Calculated properties

Task: estimate the PBEsol result for ordered W0.5Mo0.5O3 (space group P2_1, no. 4) (under uniaxial strain of -1.5% in the [010] direction).
Answer: average volume per atom 13.6 Å^3/atom

Task: estimate the LDA result for KNa2Cl3 (space group Immm, no. 71).
Answer: heat of formation -2.11 eV/atom

Q: What does LDA give for B4P2AsSb (space group Pmm2, no. 25)?
A: The wavenumber of the lowest-lying optical phonon at the Brillouin zone centre (negative if imaginary) is 140.9 cm-1.

Task: estimate the CHGNet 0.3.0 (machine-learned potential) result for CdZnSSe (space group P3m1, no. 156) (-1% (0001) biaxial strain).
Answer: average volume per atom 24.7 Å^3/atom

Task: estimate the HSE06@PBE result for BaO2 (space group Pnma) (at 1.5 GPa).
Answer: calculated minimum direct energy gap 5.326 eV

Task: estimate the TPSS result for ordered Sn0.25Ge0.75S (space group Cm, no. 8) (remark: doubtful: it includes the strain energy of another functional's geometry).
Answer: heat of formation -0.33 eV/atom

Q: What does HSE06@PBE give for Bi2O2Se (space group I4/mmm, no. 139)?
A: The calculated band gap is 1.20 eV.

Q: What does PBE+D3(BJ) give for CdZnAl4O8 (space group F-43m) (remark: doubtful)?
A: The hole effective mass mh* harmonically averaged over directions is 0.885 m₀.

Q: What does PBE give for rock-salt KCl?
A: The average high-frequency dielectric constant is 2.292, the orientationally averaged refractive index in the long-wavelength limit is 1.514 and the extraordinary minus ordinary refractive index is 0.000.
Measurements on it find an electronic permittivity of 2.19 and a refractive index of 1.49 (at 1064 nm).

Task: estimate the HSE06@PBE result for LiAuS (space group Fddd, no. 70).
Answer: calculated minimum direct energy gap 2.143 eV

Task: estimate the revTPSS result for Fe2PBr (space group R-3m) (remark: doubtful).
Answer: electronic density of states near the Fermi level (within about 0.2 eV) 0.336 states/eV per atom and spin polarization P close to the Fermi level -42.35 %

Q: What does PBEsol give for Sn2GeSiTe8 (space group Pmmm, no. 47)?
A: The average volume per atom is 32.9 Å^3/atom.

Q: What does PBE give for HfTiO4 (space group Pc) (-0.5% biaxial strain in the (001) plane)?
A: The average volume per atom is 11.0 Å^3/atom.

Task: estimate the LDA result for RbOH (space group P21/m) (+1.5% biaxial strain in the (010) plane).
Answer: conduction-band effective mass 0.40 m₀

Q: What does PBE give for BaCaTi2O6 (space group P4/mmm, no. 123)?
A: The mass per unit volume is 4.974 g/cm^3, the average nearest-neighbor distance ⟨dNN⟩ is 2.117 Å, the cell length a is 3.952 Å, the unit-cell edge length c is 7.889 Å and the ⟨d⟩ from the Ti site to its 6 NNs is 1.975 Å.

Q: What does PBEsol give for InLiO (space group C2/m, no. 12)?
A: The ⟨d⟩ from the Li site to its 2 NNs is 1.883 Å.

Task: estimate the SCAN result for HfTi2WN4 (space group P3m1) (at 4.5 GPa).
Answer: calculated band gap 0.00 eV

Q: What does PET-MAD-S 1.6 (machine-learned potential) give for Ge2SiC (space group Pmm2, no. 25) (under an applied pressure of 3 GPa)?
A: The average volume per atom is 16.3 Å^3/atom.

Q: What does GLLB-SC give for Ba3SeTe2 (space group P-6m2)?
A: The hole effective mass mh* harmonically averaged over directions is 0.526 m₀.

Q: What does AM05 give for AuGaSeTe (space group R3m, no. 160) (+1% (0001) biaxial strain)?
A: The average volume per atom is 28.6 Å^3/atom.

Q: What does MACE-MPA-0 (machine-learned potential) give for InGaTe3 (space group R3c)?
A: The average volume per atom is 30.5 Å^3/atom.

Q: What does PET-OMat-S (machine-learned potential) give for In4GaAlSb6 (space group Pm, no. 6)?
A: The VRH shear modulus G is 19.09 GPa, the Young's modulus (Voigt–Reuss–Hill average) is 49.02 GPa, the ν_VRH is 0.284, the empirically estimated Vickers hardness is 2.882 GPa, the speed of sound (longitudinal, polycrystalline) is 3.493 km s⁻¹ and the shear sound speed (polycrystalline) is 1.918 km s⁻¹.

Task: estimate the HSEsol result for a nanosheet of AuGaSSe (lattice fixed to that of InGaSSe).
Answer: calculated band gap 0.00 eV

Q: What does PBEsol give for Hf7V (space group P-6m2, no. 187) (-2% (0001) biaxial strain) (remark: doubtful)?
A: The (0001) out-of-plane strain is 1.834 %.

Q: What does SevenNet-l3i5 (machine-learned potential) give for NbRuCo3Cu3 (space group P-4m2)?
A: The bulk modulus B0 is 198 GPa.

Task: estimate the RPBE result for LuAsSe2Te2 (space group P-6m2, no. 187).
Answer: electronic density of states near the Fermi level (within about 0.2 eV) 0.736 states/eV per atom

Task: estimate the rev-vdW-DF2 result for Al2Se2Te (space group R3m, no. 160) (remark: doubtful: it includes the strain energy of another functional's geometry).
Answer: heat of formation -0.63 eV/atom

Task: estimate the PBE result for a nanosheet of TiMo2S4Se2.
Answer: average nearest-neighbor distance ⟨dNN⟩ 2.430 Å, separation of the outermost nuclei along the surface normal 3.541 Å, cell length a 3.276 Å, lattice parameter b 17.29 Å and ⟨d⟩ from the Mo site to its 6 NNs 2.495 Å

Q: What does PBEsol give for Zr6AlSb (space group P-6m2, no. 187) (under an applied pressure of 7.5 GPa)?
A: The electronic density of states near the Fermi level (within about 0.2 eV) is 0.776 states/eV per atom.

Q: What does PBE give for LuPO4 (space group I4_1/amd, no. 141) (lattice fixed to that of LaPO4) (remark: doubtful)?
A: The wavenumber of the lowest-lying optical phonon at the Brillouin zone centre (negative if imaginary) is 65.08 cm-1.

Task: estimate the SCAN result for NbWMo (space group P3m1, no. 156) (-3% (0001) biaxial strain, out-of-plane dimension fixed).
Answer: average band velocity magnitude at EF 8.367 10⁵ m/s, E_strain 57.27 meV atom⁻¹ and ⟨σ∥⟩ (tension positive) -20.23 GPa

Q: What does PBE give for a nanosheet of ScSbTe3?
A: The calculated band gap is 0.74 eV.